First-principles data

Formula; System; Functional; Remark; In 3d chemical shift in binding energy, referenced to the average of all In sites in the defect-free film [eV]
amorphous InGaZnO4 (cooled at 270 K/ps); "In atom (neighbours O at 2.04, 2.06, 2.08 and 2.14 Å; nearest metal Ga at 2.87 Å; 2.43 Å from the defect) at an O vacancy (charge +2; the missing O was bonded to 2 In and 1 Ga; nearest metals Ga at 1.9 Å, In at 2.4 Å, In at 2.6 Å, Ga at 3.5 Å and Ga at 3.5 Å)"; HSE06 ΔSCF on r²SCAN geometries; "not checked against measurements; a learned potential made the glass; without the cell's charged background, about 0.2 eV higher per unit of positive charge"; 0.45